Simulation summary

| Formula | System | Method | Remark | Result |
|---|---|---|---|---|
| a shorted capacitor of polar (Pca21) Hf0.5Zr0.5O2 (001) between Ti-ended TiN(111) electrodes | 8 cation planes thick, ordered alloy, rock-salt TiN strained to fit the film, abrupt single-domain model, polarization counted from cubic fluorite, with 1/2 O removed for each outermost cation at its top interface, at the top electrode | LDA on r²SCAN+rVV10 geometries | the same calculation in r2SCAN+rVV10 missed its lab check; includes any change in the interface's bonding | change in the electron barrier on polarization switching (pointing away from the electrode minus toward it) 0.57 eV |
| shorted metal-ferroelectric-metal structure of Pca2_1 Hf₀.₅Zr₀.₅O₂(001) with Ta-terminated TaN(111) as top and bottom electrodes | 8 cation planes thick, ordered alloy, rock-salt TaN strained to fit the film, abrupt single-domain model, polarization counted from cubic fluorite, with 1/2 O added for each outermost cation at its top interface, at the top electrode | spin-polarized r²SCAN+rVV10 on geometries relaxed without spin | the same calculation in r2SCAN+rVV10 missed its lab check; an electrode reconstructed; includes any change in the interface's bonding | change in the electron barrier on polarization switching (pointing away from the electrode minus toward it) -0.39 eV |
| zero-bias MIM junction of FE Hf₀.₅Zr₀.₅O₂(001) (Pca2_1) with Mo(110) on both sides | 8 cation planes thick, ordered alloy, bcc Mo strained to fit the film, abrupt single-domain model, polarization counted from cubic fluorite, with Ru in place of the metal of the electrode's first plane at its top interface, at the top electrode | PBEsol with a finer k-mesh on r²SCAN+rVV10 geometries | the same calculation in r2SCAN+rVV10 missed its lab check; an electrode reconstructed; includes any change in the interface's bonding | change in the electron barrier on polarization switching (pointing away from the electrode minus toward it) -0.70 eV |
| short-circuited CoSi₂/o-Hf₀.₅Zr₀.₅O₂/CoSi₂ heterostructure (polar Pca2_1 phase, Si-terminated electrodes, all layers (001)-oriented) | t = 10 cation layers, ordered alloy, fluorite CoSi₂ strain-matched to the film, abrupt monodomain model, P = 0 for cubic fluorite | RPBE on r²SCAN+rVV10 geometries | the same calculation in r2SCAN+rVV10 missed its lab check; the electrode is strained by up to 5.1%; includes any change in the interface's bonding | change in the electron barrier on polarization switching (pointing away from the electrode minus toward it) -0.02 eV |
| zero-bias MIM junction of FE Hf₀.₅Zr₀.₅O₂(111) (Pca2_1) with Ru(0001) on both sides | 6 cation planes thick, ordered alloy, hcp Ru strained to fit the film, abrupt single-domain model, polarization counted from cubic fluorite, with Nb in place of the metal of the electrode's first plane at its top interface, at the top electrode | r²SCAN+rVV10 | this method missed its lab check; includes any change in the interface's bonding | change in the electron barrier on polarization switching (pointing away from the electrode minus toward it) -0.24 eV; effective screening length -0.030 Å |